DFT results

LC-ωPBE-D3(BJ)/SMD//B3LYP-D4 with no outer waters gives the aqueous equilibrium [Mg(H2O)6]²⁺ + NO3⁻ ⇌ [Mg(NO3)(H2O)5]⁺ + H2O (ligand, in any protonation state: nitrate) (remark: the same calculation in ωB97M-V/SMD missed its lab check; the method's mean absolute error on like measurements is 8.8 log units) a log10 of the stability constant at 25 °C of 0.1.
ωB97M-V/SMD//B3LYP-D4 with no outer waters gives the aqueous complexation of [Ru(H2O)6]³⁺ with the dianion C3H2O4²⁻ yielding [Ru(C3H2O4)(H2O)4]⁺ plus 2 H2O (ligand, in any protonation state: malonate) (remark: this method missed its lab check; the method's mean absolute error on like measurements is 8.1 log units) a log10 of the stability constant at 25 °C of 26.9 and a ΔrG° at 25 °C of -153.4 kJ/mol.
r2SCAN-D4/SMD//B3LYP-D4 with no outer waters predicts that the aqueous equilibrium [Bi(H2O)8]³⁺ + C2H4O7P2⁴⁻ ⇌ [Bi(C2H5O7P2)(OH)(H2O)4]⁻ + 3 H2O (ligand, in any protonation state: 1-hydroxyethane-1,1-diphosphonate) (remark: the same calculation in ωB97M-V/SMD missed its lab check; the method's mean absolute error on like measurements is 8.8 log units) has a log10 of the stability constant at 25 °C of 44.8.
PBE0-D3(BJ)/SMD//B3LYP-D4 with 12 explicit outer waters gives the aqueous complexation reaction In(NO3)2(H2O)4⁺ + NO3⁻ = In(NO3)3(H2O)3⁰ + H2O (ligand, in any protonation state: nitrate) (remark: the same calculation in ωB97M-V/SMD missed its lab check; the method's mean absolute error on like measurements is 2.2 log units; a species may have a lower form) a log10 of the stability constant at 25 °C of -1.1.
PBE0-D3(BJ)/SMD//B3LYP-D4 with no outer waters gives [Fe(H2O)6]3+ + I- = [FeI(H2O)5]2+ + H2O (aqueous) (remark: the same calculation in ωB97M-V/SMD missed its lab check; the method's mean absolute error on like measurements is 8.8 log units) a log10 of the stability constant at 25 °C of 9.2.
ωB97M-V/C-PCM//B3LYP-D4 with no outer waters predicts that the aqueous complexation of [Cr(H2O)6]³⁺ with the dianion C4H4O6²⁻ yielding [Cr(C4H4O6)(H2O)4]⁺ plus 2 H2O (ligand, in any protonation state: L-tartrate) (remark: the same calculation in ωB97M-V/SMD missed its lab check) has a log10 of the stability constant at 25 °C of 36.3.
r2SCAN-D4/SMD//B3LYP-D4 with 12 explicit outer waters predicts that the aqueous equilibrium [Zn(H2O)6]²⁺ + C4H5NO4²⁻ ⇌ [Zn(C4H5NO4)(H2O)3] + 3 H2O (ligand, in any protonation state: L-aspartate) (remark: the same calculation in ωB97M-V/SMD missed its lab check; the method's mean absolute error on like measurements is 1.9 log units) has a log10 of the stability constant at 25 °C of 10.4.
ωB97M-V/SMD//B3LYP-D4 with 12 explicit outer waters gives the complex formation equilibrium NH3 + [Pb(H2O)6]²⁺ ⇌ [Pb(NH3)(H2O)5]²⁺ + H2O in aqueous medium (remark: this method missed its lab check; the method's mean absolute error on like measurements is 1.8 log units) a log10 of the stability constant at 25 °C of 3.7 and a ΔrG° at 25 °C of -21.3 kJ/mol.
ωB97M-V/SMD//B3LYP-D4 with no outer waters predicts that the aqueous equilibrium [Ni(NH3)2(H2O)4]²⁺ + NH3 ⇌ [Ni(NH3)3(H2O)3]²⁺ + H2O (remark: this method missed its lab check; the method's mean absolute error on like measurements is 8.1 log units) has a log10 of the stability constant at 25 °C of 4.0 and a ΔrG° at 25 °C of -22.9 kJ/mol.
ωB97M-V/C-PCM//B3LYP-D4 with no outer waters gives the aqueous equilibrium [Fe(CN)(H2O)5]²⁺ + CN⁻ ⇌ [Fe(CN)2(H2O)4]⁺ + H2O (ligand, in any protonation state: cyanide) (remark: the same calculation in ωB97M-V/SMD missed its lab check) a log10 of the stability constant at 25 °C of 13.7.
DLPNO-CCSD(T)/CBS//B3LYP-D4 plus ωB97M-V/SMD solvation with no outer waters predicts that the ligand substitution [Al(H2O)6]³⁺ + C6H8N3O2⁻ → [Al(C6H8N3O2)(H2O)3]²⁺ + 3 H2O in water (ligand, in any protonation state: L-histidinate) (remark: the same calculation in ωB97M-V/SMD missed its lab check; the method's mean absolute error on like measurements is 9.5 log units) has a log10 of the stability constant at 25 °C of 26.9.
DLPNO-CCSD(T)/CBS//B3LYP-D4 plus ωB97M-V/SMD solvation with no outer waters predicts that the aqueous equilibrium [Zn(H2O)6]²⁺ + CH3S⁻ ⇌ [Zn(CH3S)(H2O)4]⁺ + 2 H2O (ligand, in any protonation state: methanethiolate) (remark: the same calculation in ωB97M-V/SMD missed its lab check; the method's mean absolute error on like measurements is 9.5 log units) has a log10 of the stability constant at 25 °C of 17.5.
PBE0-D3(BJ)/SMD//B3LYP-D4 with 12 explicit outer waters predicts that the reaction [Co(H2O)6]²⁺ + C3H10N2 ⇌ [Co(C3H10N2)(H2O)4]²⁺ + 2 H2O in aqueous solution (ligand, in any protonation state: 1,3-diaminopropane) (remark: the same calculation in ωB97M-V/SMD missed its lab check; the method's mean absolute error on like measurements is 2.2 log units) has a log10 of the stability constant at 25 °C of 10.7.
ωB97M-V/C-PCM//B3LYP-D4 with no outer waters predicts that the aqueous equilibrium [Cr(H2O)6]³⁺ + C2H6O7P2²⁻ ⇌ [Cr(C2H6O7P2)(H2O)4]⁺ + 2 H2O (ligand, in any protonation state: 1-hydroxyethane-1,1-diphosphonate) (remark: the same calculation in ωB97M-V/SMD missed its lab check) has a log10 of the stability constant at 25 °C of 40.4.
PBE0-D3(BJ)/SMD//B3LYP-D4 with no outer waters predicts that the aqueous equilibrium [Zn(H2O)6]²⁺ + I⁻ ⇌ [ZnI(H2O)5]⁺ + H2O (remark: the same calculation in ωB97M-V/SMD missed its lab check; the method's mean absolute error on like measurements is 8.8 log units) has a log10 of the stability constant at 25 °C of 4.0.
ωB97M-V/SMD//B3LYP-D4 with 12 explicit outer waters predicts that the aqueous equilibrium [VF(H2O)5]²⁺ + F⁻ ⇌ [VF2(H2O)4]⁺ + H2O (remark: this method missed its lab check; the method's mean absolute error on like measurements is 1.8 log units) has a log10 of the stability constant at 25 °C of 5.7 and a ΔrG° at 25 °C of -32.6 kJ/mol.
r2SCAN-D4/SMD//B3LYP-D4 with no outer waters gives the aqueous equilibrium [Zn(NH2OH)(H2O)5]²⁺ + NH2OH ⇌ [Zn(NH2OH)2(H2O)4]²⁺ + H2O (ligand, in any protonation state: hydroxylamine) (remark: the same calculation in ωB97M-V/SMD missed its lab check; the method's mean absolute error on like measurements is 8.8 log units; a structure keeps a stray imaginary mode) a log10 of the stability constant at 25 °C of 3.0.
ωB97M-V/SMD//B3LYP-D4 with no outer waters gives the aqueous equilibrium [HfF4(H2O)2] + F⁻ ⇌ [HfF5(H2O)2]⁻ (remark: this method missed its lab check; the method's mean absolute error on like measurements is 8.1 log units) a log10 of the stability constant at 25 °C of 15.3 and a ΔrG° at 25 °C of -87.5 kJ/mol.
r2SCAN-D4/SMD//B3LYP-D4 with no outer waters predicts that [Fe(H2O)6]3+ + F- = [FeF(H2O)5]2+ + H2O (aqueous) (remark: the same calculation in ωB97M-V/SMD missed its lab check; the method's mean absolute error on like measurements is 8.8 log units) has a log10 of the stability constant at 25 °C of 27.1.
ωB97M-V/C-PCM//B3LYP-D4 with no outer waters gives the reaction [Cu(H2O)6]²⁺ + C7H5N2⁻ ⇌ [Cu(C7H6N2)(OH)(H2O)4]⁺ + H2O in aqueous solution (ligand, in any protonation state: benzimidazole) (remark: the same calculation in ωB97M-V/SMD missed its lab check) a log10 of the stability constant at 25 °C of 18.2.
LC-ωPBE-D3(BJ)/SMD//B3LYP-D4 with no outer waters predicts that the displacement of 3 H2O from aqueous [Cu(H2O)6]²⁺ by C6H5O7³⁻ to form [Cu(C6H5O7)(H2O)3]⁻ (ligand, in any protonation state: citrate) (remark: the same calculation in ωB97M-V/SMD missed its lab check; the method's mean absolute error on like measurements is 8.8 log units) has a log10 of the stability constant at 25 °C of 24.1.
LC-ωPBE-D3(BJ)/SMD//B3LYP-D4 with no outer waters predicts that C4H5NO4²⁻ coordination to aqueous [Cu(H2O)4]⁺ forming [Cu(C4H5NO4)(H2O)]⁻ with loss of 3 H2O (ligand, in any protonation state: L-aspartate) (remark: the same calculation in ωB97M-V/SMD missed its lab check; the method's mean absolute error on like measurements is 8.8 log units) has a log10 of the stability constant at 25 °C of 15.0.
ωB97M-V/C-PCM//B3LYP-D4 with no outer waters predicts that the aqueous equilibrium [Al(H2O)6]³⁺ + C5HF6O2⁻ ⇌ [Al(C5HF6O2)(H2O)4]²⁺ + 2 H2O (ligand, in any protonation state: hexafluoroacetylacetonate) (remark: the same calculation in ωB97M-V/SMD missed its lab check) has a log10 of the stability constant at 25 °C of 14.7.
r2SCAN-D4/SMD//B3LYP-D4 with no outer waters gives the ligand substitution [Ga(H2O)6]³⁺ + C3H6NO2⁻ → [Ga(C3H6NO2)(H2O)4]²⁺ + 2 H2O in water (ligand, in any protonation state: L-alaninate) (remark: the same calculation in ωB97M-V/SMD missed its lab check; the method's mean absolute error on like measurements is 8.8 log units) a log10 of the stability constant at 25 °C of 22.1.